Simulation summary

1. ZrO2, o-phase, Pbca, antipolar, pinned to the (111) surface mesh of the polar phase at -1% biaxial strain, own lowest-energy film orientation: HSE06 on r2SCAN+rVV10 geometries (remark: not checked against measurements) highest filled level relative to the polar Pca21 film's (aligned at the anions) -0.13 eV, lowest empty level relative to the polar Pca21 film's (aligned at the anions) -0.16 eV
2. cadmium–barium neutral-atom pair in isolation, lowest electronic state found, relative to the separated-atom limit: scalar-relativistic MP2 (remark: not checked against measurements) interaction energy (1.1 Å apart) 191.6 eV, interaction energy (1.2 Å apart) 126.0 eV, interaction energy (1.3 Å apart) 84.78 eV, interaction energy (1.4 Å apart) 58.20 eV, interaction energy (1.5 Å apart) 40.59 eV, interaction energy (1.6 Å apart) 28.71 eV
3. gaseous Hf(vinyl)Cl3: PBE0-D3(BJ) dipole moment 1.64 D, HOMO energy -8.49 eV, calculated HOMO-LUMO gap 6.27 eV, zero-point energy 116.9 kJ/mol, standard entropy at 298 K 419 J/(mol K), harmonic wavenumber of the strongest infrared band 402 cm-1
4. NO(ads) on Si-terminated MoSi2(112), tetragonal phase: rev-vdW-DF2 (remark: this method missed its lab check on binding energies; the surface itself rearranges) harmonic free energy of adsorption at 10 Pa (200 °C) -1.25 eV, harmonic free energy of adsorption at 10 Pa (300 °C) -0.99 eV, harmonic free energy of adsorption at 10 Pa (400 °C) -0.73 eV
5. Mo3Si(110)-Si surface carrying an atomic Br adlayer, simulation cell of 1.35 nm² in the surface plane: r2SCAN+rVV10//rev-vdW-DF2 (remark: not checked against measurements; at best metastable in rev-vdW-DF2) mean formation energy per adsorbate (11.8 per nm², against Br2(g)) -0.94 eV
6. scandium trialuminide (Al3Sc) [Pm-3m, no. 221], substitutional germanium impurity at the aluminum site (Ge_Al): r2SCAN meta-GGA relaxation volume (216-site supercell) -0.7 Å³, distance from the defect atom to the nearest Sc atom 2.84 Å, Bader charge of the Ge defect atom -1.45 e
7. ε-cobalt monosilicide, substitutional gallium impurity at the cobalt site (Ga_Co): DFT (PBEsol) (remark: not checked against measurements) lowest principal value of the elastic dipole (positive if it expands the crystal) 9.8 eV, middle principal value of the elastic dipole (positive if it expands the crystal) 9.8 eV, highest principal value of the elastic dipole (positive if it expands the crystal) 13.4 eV
8. a-InGaZnO (In:Ga:Zn = 5:1:6), Zn atom (bonded to 4 O and 1 H; to 5 O without the defect; 1.87 Å from the defect) at interstitial H (charge -1; as H on metal; nearest metals In at 1.9 Å, Zn at 1.9 Å, Zn at 2.4 Å, In at 2.5 Å and Ga at 3.2 Å): r2SCAN meta-GGA (remark: not checked against measurements; a learned potential made the glass; usually not the lowest form at this charge; without the cell's charged background, about 0.2 eV higher per unit of positive charge; with the core hole its sign may differ) initial-state Zn 1s binding-energy shift (relative to its element's mean in the defect-free film) -0.11 eV, initial-state Zn 1s binding-energy shift (relative to the same atom without the defect) 0.19 eV
9. bare Si0.5Ge0.5(100), with buckled dimers (p(2×2)), GeH4 adsorbed, 1.22 nm² cell, gas at 10 Pa: transition-state theory on rev-vdW-DF2//r2SCAN+rVV10 (remark: not checked against measurements; one random arrangement of the alloy) log10 of the equilibrium fractional coverage by the intact molecule, ignoring reactions (250 °C) -7.6
10. the gas-phase dissociation TaO2H → TaO2 + H: r2SCAN-D4//ωB97X-D3(BJ) (remark: not checked against measurements) bond dissociation energy at 0 K 2.94 eV
11. O diffusion along the Σ13 (31-40)[0001] symmetric tilt grain boundary in hcp Ru: DFT (PBEsol) (remark: the same calculation in r2SCAN missed its lab check) activation energy including any defect formation (along [0001]) 0.95 eV, activation energy including any defect formation (along [5-720]) 1.79 eV, activation energy in the easiest direction minus the bulk's -0.08 eV, activation energy in the easiest direction minus the bulk's, plus the segregation energy -2.08 eV
12. gaseous AlCl2(OtBu), name: (tert-butoxo)dichloroaluminium: PBE0-D3(BJ)//ωB97X-D3(BJ) (remark: not checked against measurements) adiabatic ionization energy 9.46 eV, adiabatic electron affinity 1.00 eV, anion vertical detachment energy 2.41 eV